Ti2TaNbCu8 [C2/m] by DFT (PBEsol) -> density of states within about 0.4 eV of the Fermi level 0.442 states/eV per atom
Al2MgGe2 [P-3m1, #164] by SevenNet-0 (machine-learned potential) -> volume 20.2 Å³ per atom
AuInTe2 [P1] by PET-OMAD-S (machine-learned potential) -> bulk modulus 26 GPa
Cd5S3SeTe [R3m, #160] by DFT-LDA (remark: doubtful: it includes the strain energy of another functional's geometry) -> energy of formation -0.54 eV per atom
Ca3SeTe2 [P-3m1, #164] by MACE-MPA-0 (machine-learned potential) -> lowest optical phonon at the zone centre (negative if imaginary) 67.29 cm⁻¹
BrF3 [Cmc21] by rVV10 -> lowest optical phonon at the zone centre (negative if imaginary) 52.14 cm⁻¹
CuNiRuNb [P-1, #2] by r2SCAN+rVV10 -> volume 13.1 Å³ per atom
vacancy-ordered double perovskite cesium hafnium bromide by HISS (remark: without LO-TO splitting) -> top optical phonon 204 cm⁻¹
Li2NaP [R3m, #160] by MACE-MPA-0 (machine-learned potential) -> bulk modulus 31 GPa
mercuric chloride (HgCl2) [P3m1, #156] by DFT-LDA -> lowest optical phonon at the zone centre (negative if imaginary) 18.46 cm⁻¹
Al2TiSr3O9 [P-3m1, #164], (0001) biaxial strain, ε∥ = +1%, ε⊥ = 0 by MACE-MPA-0 (machine-learned potential) -> lowest optical phonon at the zone centre (negative if imaginary) 100.3 cm⁻¹
copper(III) fluoride (CuF3) [C2/m, #12] by r2SCAN+D3(BJ) (remark: without LO-TO splitting) -> top optical phonon 518 cm⁻¹
Au5LaF8 [I-4m2, #119], constrained to the LaAg5F8 lattice by r2SCAN meta-GGA -> calculated band gap 0.57 eV
AlGa3NAs3 [Pm, #6] by optB86b-vdW -> volume 19.5 Å³ per atom
AlNiCo2 [P4/mmm, #123], at 6 GPa by r2SCAN meta-GGA -> lattice constant a 3.399 Å, lattice constant c 3.783 Å, density 7.734 g/cm³, mean distance to the nearest neighbour 2.403 Å, shortest distance from Ni to its first shell of neighbours 2.403 Å, longest distance from Ni to its first shell of neighbours 2.543 Å
CdCu2SiTe3Se [Cm, #8] by BLYP+U -> calculated smallest direct gap 0.224 eV